Relaxed structures from a DFT study of interstitial He at the perfect 60° dislocation in Si (Fd-3m)

They can include metastable forms and reference structures, such as a clean host or a free molecule. Learned potentials proposed many of the starting structures, and made any amorphous part.

The defect in the dipole's cell (HeSi576), relaxed in r2SCAN:
577
Lattice="18.2425 -18.9558 -1.0481 21.6862 18.9558 0.6063 0 0 15.3992" pbc="T T T"
Si 23.829 -0.401 -0.182
Si 25.969 0.444 -0.196
Si 17.628 -2.762 -0.061
Si 19.819 -16.202 0.007
Si 22.105 -15.404 0.02
Si 22.26 -5.927 0.049
Si 15.479 -3.597 0.007
Si 22.105 -3.561 -0.033
Si 24.312 -2.74 -0.012
Si 15.479 -15.433 0.064
Si 15.635 -13.081 0.133
Si 22.271 -13.036 0.07
Si 17.841 -12.251 0.087
Si 24.545 -12.275 0.111
Si 17.889 -9.891 0.106
Si 24.59 -9.882 0.108
Si 20.1 -9.087 0.081
Si 13.5 -6.83 0.144
Si 20.048 -6.723 0.05
Si 26.835 -6.661 0.123
Si 15.642 -5.949 0.086
Si 11.299 -3.177 0.142
Si 13.54 -9.148 0.174
Si 26.846 -9.084 0.167
Si 29.089 -5.786 0.194
Si 29.077 -3.349 0.162
Si 11.341 -9.876 0.342
Si 10.893 -0.93 0.331
Si 31.537 -2.655 0.365
Si 32.215 -0.323 0.433
Si 9.127 -6.14 0.481
Si 38.791 -0.426 0.508
Si 34.493 0.396 0.51
Si 6.912 -6.779 0.604
Si 9.144 -3.854 0.586
Si 34.945 2.733 0.726
Si 4.989 -2.745 0.754
Si 30.792 3.856 0.901
Si 33.025 6.775 0.879
Si 5.433 -0.411 0.967
Si 7.709 0.309 1.037
Si 1.142 0.411 0.971
Si 30.808 6.139 1.003
Si 29.044 0.926 1.149
Si 8.4 2.618 1.132
Si 28.596 9.872 1.141
Si 28.637 3.174 1.341
Si 10.843 3.287 1.341
Si 10.841 5.74 1.296
Si 26.435 6.828 1.342
Si 13.087 9.056 1.314
Si 26.396 9.144 1.311
Si 24.3 13.069 1.348
Si 17.678 5.909 1.432
Si 24.296 5.938 1.396
Si 13.095 6.63 1.36
Si 19.889 6.707 1.431
Si 19.837 9.071 1.4
Si 15.343 9.858 1.373
Si 22.047 9.877 1.376
Si 22.095 12.237 1.394
Si 15.389 12.252 1.369
Si 17.663 13.018 1.41
Si 24.456 15.42 1.416
Si 15.625 2.723 1.495
Si 22.312 2.747 1.543
Si 17.833 3.544 1.515
Si 24.461 3.584 1.476
Si 17.83 15.387 1.459
Si 20.115 16.187 1.472
Si 13.977 -0.458 1.674
Si 20.543 -0.414 1.727
Si 16.116 0.386 1.663
Si 22.72 0.405 1.734
Si 27.189 -0.294 1.753
Si 18.755 -15.4 1.944
Si 18.757 -3.569 1.88
Si 25.539 -3.501 1.946
Si 14.377 -2.808 1.926
Si 20.941 -2.762 1.87
Si 16.518 -16.238 1.967
Si 18.927 -13.04 2.001
Si 21.166 -12.239 1.996
Si 21.218 -9.872 2.006
Si 16.795 -9.098 2.036
Si 23.456 -9.084 2.023
Si 16.738 -6.744 2.012
Si 23.418 -6.703 1.986
Si 18.922 -5.929 1.967
Si 25.652 -5.887 2.024
Si 12.364 -3.906 2.046
Si 27.778 -2.614 2.009
Si 14.575 -12.261 2.066
Si 14.611 -9.924 2.095
Si 27.973 -9.927 2.112
Si 30.23 -6.632 2.141
Si 12.435 -6.188 2.122
Si 32.519 -5.887 2.244
Si 10.236 -9.159 2.305
Si 32.647 -3.5 2.287
Si 34.99 -2.763 2.346
Si 31.168 0.717 2.261
Si 10.229 -6.86 2.366
Si 35.495 -0.429 2.431
Si 8.124 -2.95 2.546
Si 37.766 0.381 2.452
Si 5.863 -5.96 2.552
Si 5.938 -3.634 2.647
Si 33.954 3.617 2.668
Si 10.846 -0.897 2.775
Si 31.751 2.941 2.762
Si 34.055 5.947 2.774
Si 2.187 -0.398 2.896
Si 4.476 0.405 2.935
Si 8.568 -0.669 2.958
Si 4.951 2.742 2.993
Si 29.714 6.835 2.979
Si 29.696 9.137 3.038
Si 7.298 3.463 3.059
Si 7.418 5.853 3.093
Si 27.549 6.055 3.245
Si 9.708 6.594 3.197
Si 11.963 9.893 3.223
Si 25.306 9.94 3.229
Si 12.151 2.623 3.322
Si 14.287 5.873 3.306
Si 16.522 6.688 3.345
Si 23.191 6.728 3.32
Si 16.483 9.068 3.308
Si 23.136 9.083 3.295
Si 18.721 9.857 3.325
Si 18.773 12.226 3.333
Si 25.343 12.266 3.26
Si 21.013 13.028 3.329
Si 25.56 2.797 3.418
Si 14.398 3.491 3.384
Si 21.178 3.557 3.448
Si 27.645 3.73 3.374
Si 21.008 5.915 3.363
Si 21.188 15.389 3.387
Si 23.431 16.22 3.37
Si 12.691 0.304 3.502
Si 18.995 2.746 3.462
Si 17.224 -0.425 3.63
Si 19.388 0.399 3.623
Si 23.93 -0.391 3.683
Si 26.097 0.487 3.682
Si 22.108 -3.556 3.816
Si 17.636 -2.768 3.796
Si 24.323 -2.74 3.84
Si 19.819 -16.198 3.858
Si 15.463 -15.432 3.9
Si 22.102 -15.396 3.87
Si 22.27 -13.03 3.919
Si 17.839 -12.252 3.934
Si 20.1 -9.086 3.929
Si 20.05 -6.721 3.897
Si 15.64 -5.957 3.941
Si 22.262 -5.924 3.897
Si 15.489 -3.602 3.851
Si 11.221 -2.997 3.856
Si 15.628 -13.077 3.971
Si 24.544 -12.269 3.958
Si 17.888 -9.891 3.954
Si 24.592 -9.876 3.956
Si 26.848 -9.079 4.016
Si 13.512 -6.871 4.049
Si 26.838 -6.654 3.971
Si 29.089 -5.767 4.032
Si 29.08 -3.316 3.984
Si 13.543 -9.182 4.053
Si 11.337 -9.903 4.197
Si 31.504 -2.64 4.186
Si 32.055 -0.301 4.202
Si 9.136 -6.095 4.319
Si 34.4 0.409 4.321
Si 6.922 -6.752 4.445
Si 9.136 -3.796 4.411
Si 38.803 -0.431 4.363
Si 5.014 -2.746 4.62
Si 34.921 2.735 4.559
Si 33.014 6.744 4.736
Si 1.131 0.418 4.815
Si 30.8 3.787 4.771
Si 5.534 -0.422 4.857
Si 30.8 6.086 4.863
Si 7.879 0.289 4.975
Si 8.432 2.624 4.993
Si 28.598 9.895 4.985
Si 26.424 6.862 5.134
Si 26.393 9.172 5.129
Si 10.858 3.295 5.2
Si 10.848 5.744 5.15
Si 24.297 5.943 5.24
Si 13.099 6.631 5.212
Si 13.09 9.054 5.167
Si 15.345 9.855 5.225
Si 22.048 9.877 5.227
Si 15.393 12.248 5.223
Si 22.097 12.238 5.246
Si 24.306 13.066 5.21
Si 15.614 2.722 5.343
Si 28.716 2.987 5.327
Si 24.45 3.587 5.33
Si 17.675 5.905 5.284
Si 19.888 6.704 5.285
Si 19.837 9.069 5.251
Si 17.666 13.013 5.261
Si 17.836 15.38 5.311
Si 24.472 15.42 5.28
Si 20.118 16.183 5.322
Si 22.304 2.752 5.386
Si 17.829 3.538 5.366
Si 13.845 -0.504 5.497
Si 16.012 0.375 5.498
Si 20.554 -0.415 5.558
Si 22.717 0.409 5.551
Si 18.761 -3.572 5.734
Si 20.943 -2.763 5.72
Si 27.249 -0.32 5.679
Si 16.503 -16.233 5.81
Si 18.747 -15.403 5.793
Si 21.163 -12.242 5.847
Si 23.416 -6.707 5.836
Si 18.93 -5.931 5.818
Si 12.292 -3.737 5.809
Si 25.541 -3.51 5.797
Si 14.379 -2.812 5.763
Si 18.923 -13.042 5.851
Si 14.592 -12.275 5.922
Si 21.215 -9.874 5.856
Si 16.8 -9.096 5.887
Si 23.454 -9.087 5.873
Si 16.746 -6.741 5.862
Si 12.387 -6.062 5.938
Si 25.651 -5.893 5.876
Si 27.789 -2.64 5.862
Si 14.628 -9.949 5.954
Si 27.975 -9.92 5.961
Si 30.229 -6.617 5.984
Si 10.239 -9.143 6.145
Si 32.518 -5.873 6.087
Si 32.639 -3.48 6.118
Si 10.221 -6.84 6.205
Si 34.986 -2.757 6.186
Si 35.459 -0.419 6.243
Si 31.369 0.656 6.221
Si 37.748 0.385 6.283
Si 5.88 -5.955 6.407
Si 8.186 -2.949 6.42
Si 29.091 0.885 6.407
Si 5.981 -3.626 6.512
Si 33.998 3.624 6.533
Si 31.811 2.939 6.634
Si 34.072 5.951 6.629
Si 2.167 -0.393 6.726
Si 4.437 0.417 6.745
Si 4.95 2.748 6.835
Si 29.706 6.853 6.815
Si 8.769 -0.726 6.916
Si 7.298 3.478 6.9
Si 7.418 5.865 6.938
Si 29.7 9.153 6.876
Si 9.708 6.602 7.046
Si 27.573 3.895 7.136
Si 27.502 6.178 7.06
Si 23.142 9.084 7.145
Si 11.964 9.903 7.07
Si 25.324 9.914 7.087
Si 25.361 12.251 7.115
Si 12.153 2.591 7.181
Si 14.395 3.48 7.238
Si 14.284 5.865 7.158
Si 21.016 5.913 7.214
Si 16.519 6.682 7.195
Si 23.2 6.73 7.17
Si 16.482 9.062 7.157
Si 18.719 9.854 7.175
Si 18.771 12.222 7.184
Si 21.009 13.025 7.179
Si 21.183 15.385 7.235
Si 23.418 16.225 7.212
Si 18.999 2.745 7.312
Si 25.562 2.793 7.256
Si 21.183 3.553 7.301
Si 17.223 -0.42 7.446
Si 12.754 0.278 7.425
Si 23.825 -0.403 7.519
Si 19.4 0.398 7.454
Si 25.964 0.442 7.509
Si 17.627 -2.762 7.638
Si 19.82 -16.201 7.707
Si 22.106 -15.403 7.72
Si 20.048 -6.724 7.75
Si 22.26 -5.927 7.748
Si 15.478 -3.597 7.706
Si 22.106 -3.562 7.665
Si 24.314 -2.741 7.685
Si 15.479 -15.432 7.764
Si 15.635 -13.081 7.832
Si 22.272 -13.035 7.769
Si 17.841 -12.251 7.786
Si 24.547 -12.272 7.81
Si 17.889 -9.891 7.805
Si 24.593 -9.878 7.807
Si 20.1 -9.087 7.78
Si 13.499 -6.831 7.844
Si 26.843 -6.652 7.822
Si 15.641 -5.95 7.786
Si 29.095 -3.308 7.841
Si 11.299 -3.178 7.842
Si 13.539 -9.149 7.873
Si 26.85 -9.078 7.867
Si 29.096 -5.762 7.885
Si 11.34 -9.878 8.041
Si 31.539 -2.634 8.043
Si 10.893 -0.93 8.03
Si 32.228 -0.323 8.141
Si 9.127 -6.14 8.181
Si 38.793 -0.426 8.207
Si 34.503 0.398 8.212
Si 6.912 -6.779 8.302
Si 9.143 -3.855 8.286
Si 34.945 2.734 8.426
Si 4.989 -2.745 8.454
Si 30.792 3.847 8.594
Si 33.024 6.772 8.577
Si 5.433 -0.41 8.667
Si 7.709 0.31 8.737
Si 1.143 0.412 8.67
Si 30.808 6.133 8.7
Si 8.4 2.618 8.832
Si 28.595 9.871 8.839
Si 29.046 0.917 8.853
Si 28.639 3.166 9.04
Si 10.843 3.287 9.041
Si 10.842 5.74 8.995
Si 26.436 6.823 9.036
Si 13.088 9.055 9.013
Si 26.396 9.141 9.007
Si 24.301 13.069 9.048
Si 17.679 5.909 9.132
Si 24.297 5.936 9.096
Si 13.095 6.63 9.059
Si 19.89 6.707 9.131
Si 19.837 9.07 9.1
Si 15.345 9.856 9.071
Si 22.048 9.877 9.076
Si 15.392 12.25 9.066
Si 22.095 12.236 9.094
Si 17.665 13.018 9.109
Si 24.456 15.42 9.116
Si 15.625 2.723 9.195
Si 22.312 2.746 9.243
Si 17.833 3.544 9.215
Si 24.461 3.582 9.176
Si 17.835 15.387 9.156
Si 20.119 16.187 9.171
Si 13.977 -0.458 9.374
Si 20.542 -0.414 9.427
Si 16.116 0.386 9.363
Si 22.719 0.404 9.436
Si 27.187 -0.296 9.458
Si 18.755 -15.399 9.643
Si 18.756 -3.569 9.579
Si 25.542 -3.501 9.641
Si 14.377 -2.808 9.626
Si 20.94 -2.762 9.568
Si 16.519 -16.238 9.666
Si 18.927 -13.039 9.7
Si 21.166 -12.239 9.695
Si 21.218 -9.872 9.705
Si 16.795 -9.097 9.735
Si 23.456 -9.083 9.722
Si 16.738 -6.744 9.711
Si 23.419 -6.703 9.685
Si 18.922 -5.929 9.666
Si 25.653 -5.887 9.722
Si 12.364 -3.906 9.746
Si 27.783 -2.613 9.7
Si 14.575 -12.26 9.765
Si 14.611 -9.923 9.794
Si 27.974 -9.925 9.81
Si 30.23 -6.627 9.833
Si 12.435 -6.188 9.821
Si 32.521 -5.89 9.938
Si 10.236 -9.159 10.004
Si 32.654 -3.505 9.961
Si 34.994 -2.763 10.041
Si 31.172 0.717 9.964
Si 10.23 -6.86 10.065
Si 35.499 -0.43 10.133
Si 8.124 -2.95 10.246
Si 37.769 0.38 10.152
Si 5.864 -5.961 10.251
Si 5.938 -3.635 10.347
Si 33.954 3.618 10.369
Si 10.846 -0.897 10.475
Si 31.749 2.943 10.461
Si 34.055 5.948 10.473
Si 2.187 -0.398 10.596
Si 4.476 0.405 10.635
Si 8.568 -0.669 10.657
Si 4.951 2.742 10.693
Si 29.714 6.836 10.674
Si 29.696 9.137 10.735
Si 7.298 3.463 10.759
Si 7.419 5.854 10.792
Si 27.548 6.058 10.942
Si 9.708 6.595 10.896
Si 11.963 9.896 10.919
Si 25.307 9.939 10.926
Si 12.151 2.623 11.021
Si 14.287 5.873 11.005
Si 16.522 6.688 11.044
Si 23.191 6.728 11.019
Si 16.483 9.068 11.007
Si 23.137 9.082 10.994
Si 18.721 9.857 11.024
Si 18.773 12.226 11.033
Si 25.343 12.264 10.958
Si 21.013 13.028 11.029
Si 25.56 2.794 11.119
Si 14.398 3.491 11.084
Si 21.178 3.557 11.148
Si 27.641 3.734 11.068
Si 21.008 5.915 11.063
Si 21.188 15.389 11.087
Si 23.431 16.22 11.07
Si 12.691 0.304 11.202
Si 18.996 2.746 11.162
Si 17.224 -0.425 11.33
Si 19.388 0.399 11.323
Si 23.931 -0.391 11.384
Si 26.1 0.485 11.39
Si 22.107 -3.556 11.513
Si 17.636 -2.767 11.495
Si 24.321 -2.741 11.534
Si 19.819 -16.198 11.558
Si 15.465 -15.431 11.599
Si 22.102 -15.396 11.569
Si 22.27 -13.031 11.618
Si 17.84 -12.251 11.633
Si 20.1 -9.086 11.628
Si 20.05 -6.721 11.596
Si 15.641 -5.956 11.641
Si 22.262 -5.924 11.596
Si 15.489 -3.601 11.551
Si 11.221 -2.997 11.556
Si 15.63 -13.076 11.67
Si 24.543 -12.27 11.657
Si 17.888 -9.891 11.653
Si 24.591 -9.878 11.655
Si 26.847 -9.082 11.715
Si 13.513 -6.869 11.748
Si 26.836 -6.658 11.669
Si 29.087 -5.775 11.727
Si 29.078 -3.331 11.673
Si 13.544 -9.179 11.752
Si 11.338 -9.899 11.896
Si 31.526 -2.655 11.856
Si 32.062 -0.298 11.904
Si 9.136 -6.094 12.018
Si 34.403 0.411 12.021
Si 6.922 -6.753 12.144
Si 9.136 -3.796 12.11
Si 38.803 -0.432 12.064
Si 5.014 -2.747 12.32
Si 34.923 2.737 12.258
Si 33.016 6.749 12.435
Si 1.131 0.417 12.515
Si 30.8 3.8 12.469
Si 5.534 -0.422 12.557
Si 30.801 6.097 12.561
Si 7.879 0.288 12.675
Si 8.432 2.624 12.692
Si 28.599 9.895 12.684
Si 10.848 5.745 12.85
Si 26.424 6.864 12.833
Si 26.393 9.174 12.828
Si 10.858 3.295 12.899
Si 24.297 5.944 12.94
Si 13.099 6.632 12.91
Si 13.089 9.056 12.865
Si 15.345 9.856 12.924
Si 22.048 9.877 12.927
Si 15.392 12.248 12.922
Si 22.097 12.238 12.946
Si 24.306 13.065 12.909
Si 15.614 2.723 13.042
Si 28.709 3.02 13.028
Si 24.451 3.589 13.03
Si 17.675 5.906 12.984
Si 19.888 6.705 12.984
Si 19.837 9.07 12.951
Si 17.665 13.013 12.961
Si 17.833 15.379 13.01
Si 24.471 15.419 12.98
Si 20.115 16.183 13.021
Si 22.305 2.753 13.086
Si 17.829 3.538 13.066
Si 13.845 -0.503 13.197
Si 16.012 0.375 13.198
Si 20.554 -0.415 13.258
Si 22.718 0.409 13.251
Si 18.762 -3.572 13.433
Si 20.944 -2.762 13.419
Si 27.267 -0.322 13.383
Si 16.503 -16.234 13.509
Si 18.747 -15.403 13.492
Si 21.163 -12.243 13.546
Si 23.413 -6.71 13.536
Si 18.931 -5.93 13.518
Si 12.293 -3.737 13.509
Si 25.526 -3.515 13.494
Si 14.38 -2.811 13.463
Si 18.922 -13.043 13.55
Si 14.598 -12.269 13.621
Si 21.214 -9.875 13.555
Si 16.802 -9.093 13.586
Si 23.453 -9.089 13.572
Si 16.747 -6.739 13.562
Si 12.387 -6.061 13.638
Si 25.648 -5.898 13.574
Si 27.77 -2.667 13.563
Si 14.631 -9.944 13.654
Si 27.974 -9.922 13.66
Si 30.226 -6.621 13.684
He 30.136 -1.549 13.75
Si 10.24 -9.141 13.845
Si 32.516 -5.875 13.787
Si 32.635 -3.484 13.818
Si 10.221 -6.839 13.905
Si 34.981 -2.758 13.886
Si 35.457 -0.419 13.944
Si 31.382 0.71 13.919
Si 37.746 0.384 13.983
Si 5.881 -5.955 14.107
Si 8.186 -2.949 14.119
Si 29.091 0.935 14.099
Si 5.982 -3.626 14.211
Si 34.011 3.638 14.232
Si 31.822 2.975 14.337
Si 34.078 5.961 14.329
Si 2.167 -0.394 14.426
Si 4.437 0.417 14.445
Si 4.95 2.747 14.534
Si 29.707 6.856 14.516
Si 8.769 -0.726 14.615
Si 7.298 3.478 14.599
Si 7.417 5.864 14.637
Si 29.7 9.156 14.577
Si 9.708 6.601 14.745
Si 27.566 3.912 14.843
Si 27.499 6.191 14.764
Si 23.142 9.085 14.845
Si 11.963 9.901 14.769
Si 25.325 9.914 14.787
Si 25.361 12.251 14.814
Si 12.153 2.591 14.88
Si 14.395 3.481 14.937
Si 14.284 5.866 14.858
Si 21.016 5.914 14.914
Si 16.518 6.684 14.895
Si 23.2 6.731 14.87
Si 16.48 9.064 14.858
Si 18.718 9.855 14.875
Si 18.769 12.223 14.884
Si 21.008 13.025 14.879
Si 21.18 15.385 14.935
Si 23.417 16.225 14.912
Si 18.999 2.746 15.012
Si 25.563 2.796 14.956
Si 21.183 3.554 15.001
Si 17.223 -0.42 15.146
Si 12.754 0.278 15.125
Si 19.4 0.398 15.153
